First-principles data

gold (space group #166), (0001) slab, film thickness 4.8 Å by optPBE-vdW -> density of states within about 0.2 eV of the Fermi level 0.308 states/eV per atom
scheelite zirconium orthogermanate, Si_Ge center, Si doping level: 25% by DFT-r2SCAN -> lattice constant a 4.846 Å, lattice constant c 10.58 Å, mean distance from the doped site to its 4 nearest neighbours 1.665 Å, change in volume per atom -1.461 %
CuPd6AuSn4 (space group P-3m1) by DFT-HSE06 -> density of states within about 0.4 eV of the Fermi level 0.259 states/eV per atom
ZnHg2SeTe2 (space group #8), (0 1 0) slab, film thickness 4.4 Å by PBEsol+D3 (remark: doubtful: it includes the strain energy of another functional's geometry) -> surface energy 0.42 J/m2
phosphorus(V) bromide (space group #57), (0 1 0) slab, film thickness 8.8 Å by DFT-PBEsol -> surface energy 0.05 J/m2
VNb2TaN4 (space group #187), W_V center, 1 out of 4 by DFT (LDA) -> density of states within about 0.4 eV of the Fermi level 0.133 states/eV per atom
ordered W0.25Mo0.75Se2 (space group #44), W_Mo⁰ center (site 2 of 2), cell size N_atoms = 24 by r2SCAN+rVV10 -> mean outward shift of the defect site's first shell of neighbours -0.001 Å, largest shift of a host atom 0.006 Å
ordered Sn0.5Ge0.5 (space group #2), Sb_Sn center (site 2 of 3), 1 out of 12 by DFT (LDA) -> density of states within about 0.4 eV of the Fermi level 0.177 states/eV per atom
Co2CaSi2N (space group #139), (1 0 0) slab, film thickness 3.7 Å by DFT-PBEsol -> surface energy 1.90 J/m2
CuNiTa (space group #187), (11-20) slab, film thickness 8.3 Å by EAM (force field) -> surface energy 1.78 J/m2
L12 Rh3V by DFT-r2SCAN -> lattice constant a 3.779 Å, density 11.07 g/cm³, mean distance to the nearest neighbour 2.672 Å, mean distance from V to its 12 nearest neighbours 2.672 Å [observed: a = 3.784 Å (γ′, Cu3Au type)]
hcp elemental iron (space group #194), Cu_Fe center, 1 out of 36 by optB86b-vdW (remark: doubtful: the cells may be in different spin or electronic states, so their differences needn't come from the stated change) -> net spin moment of the cell 0.088 μB